Calculated properties

Compound	Space group	Case	Functional	Remark	Result
orthorhombic W5TaMo3	Imm2, no. 44	-	DFT-r2SCAN	-	density of states within about 0.4 eV of the Fermi level 0.421 states/eV per atom; energy of mixing from W5Mo4 and W5Ta4 in the I4/mmm structure -40.08 meV/atom
hexagonal NbVNi6	P-6m2, no. 187	-	SevenNet-l3i5 (machine-learned potential)	-	formation energy -0.25 eV/atom
orthorhombic TaV5CrGa	Pmm2, no. 25	-	DFT-r2SCAN	-	formation energy -0.06 eV/atom
rhombohedral YSc3Ni4	R-3m, no. 166	neutral yttrium vacancy defect, 32-site supercell, all Δμ = 0 relative to the elemental phases	DFT-PBEsol	-	formation energy 2.98 eV
LaIrCoO6	P312	neutral H interstitial, 27-atom cell	r2SCAN+rVV10	doubtful: the average over energy may be far from the value at the Fermi level itself, and can even change the other way	density of states within about 0.4 eV of the Fermi level 0.301 states/eV per atom
monoclinic Cu2CdSnSSe3	Cm, no. 8	substitutional chlorine on the selenium site (site 2 of 2), 1/12 substitution	DFT-r2SCAN	-	net spin moment of the cell 1 μB; largest spin moment on one atom 0.139 μB
La4BiAsPTe	P2/m	-	DFT-PBEsol	-	density of states within about 0.4 eV of the Fermi level 0.346 states/eV per atom; energy of mixing from La4BiAs2Te and La4BiP2Te in the P2/m structure 1.104 meV/atom
orthorhombic SrCO3 (110) surface	Ama2, no. 40	5.4 Å slab	DFT-PBEsol	-	surface energy 0.42 J/m2